Calculated properties

Q: What does r2SCAN+rVV10 give for the etch step (*N)2SiF2 + HF(g) + NH3(g) → (*N)SiF3 + *NH + NH3(g) (HF breaking the Si-N back bond, with NH3 as the proton's relay; once the site has reacted with 1 HF; the site also has a dative bond to *NH2) on β-Si3N4(0001) with 6.0 OH and 6.0 NH per nm² (1.50 nm² cell) (remark: not checked against measurements; a lower adsorbed state, with the proton already passed, may exist; a proton is already shared or passed in the adsorbed state; the surface is metastable, as it has a lower form)?
A: The co-adsorption energy of both molecules before reaction (negative if bound) is -1.82 eV.

Q: What does rev-vdW-DF2//r2SCAN+rVV10 give for the etch step (*Si)2(*SiH)GeF + HF(g) + H2O(g) → (*Si)(*SiH)GeF2 + *SiH + H2O(g) (HF breaking the Ge-Si back bond, with H2O as the proton's relay; Ge in place of the reacting Si atom) on (2×1)-reconstructed Si(100) carrying one H on every dimer atom (1.18 nm² cell) (remark: not checked against measurements)?
A: The co-adsorption energy of both molecules before reaction (negative if bound) is -0.97 eV, the reaction energy (from the separated reactants to the separated products) is 0.01 eV, the reaction energy (from the separated reactants to the adsorbed products, before desorption) is -0.40 eV and the desorption energy of the gaseous product is 0.41 eV.

Q: What does RPBE//r2SCAN+rVV10 give for the reaction O-H* + SiMe3(NMe2) + NH3 → O-SiMe3* + HNMe2 + NH3 (first ligand exchange) on α-cristobalite SiO2(101) with 4.9 single silanols per nm² (1.63 nm² cell) (remark: not checked against measurements)?
A: The co-adsorption energy of both molecules before reaction (negative if bound) is -0.25 eV, the reaction energy (from the separated reactants to the separated products) is -0.72 eV, the reaction energy (from the separated reactants to the separated products, at the best site found) is -0.68 eV, the reaction energy (from the separated reactants to the adsorbed products, before desorption) is -1.21 eV and the desorption energy of both gaseous products is 0.48 eV.